TaRuRhGa in F-43m, on the lattice of ZrRuRhGa | PET-OMat-S (machine-learned potential) (remark: without LO-TO splitting) | highest zone-center phonon frequency 162 cm⁻¹
K3RbN4F2 in Cm, monoclinic, under an applied pressure of 5 GPa | DFT-PBEsol (remark: without LO-TO splitting) | highest zone-center phonon frequency 1921 cm⁻¹
Sc2GeTe in P6_3/mmc, hexagonal, +2.4% uniaxial strain parallel to [11-20] | DFT-r2SCAN (remark: without LO-TO splitting) | highest zone-center phonon frequency 267 cm⁻¹
SnCdSiO5 in C2/c, monoclinic, under an applied pressure of 8 GPa | DFT-HSE06 (remark: without LO-TO splitting) | highest zone-center phonon frequency 1004 cm⁻¹